DFT results

When an adsorbed Ir monomer on Cu(100) stretched biaxially by 1.5% is calculated with r²SCAN+rVV10, the energy change on exchange with a surface atom is -1.097 eV.
We ran r²SCAN+rVV10 on a single adatom of Ru on the Mo(110) substrate capped with one pseudomorphic Pd layer (remark: the added element's arrangement is assumed) and found that its energy change on exchange with a surface atom is -1.607 eV.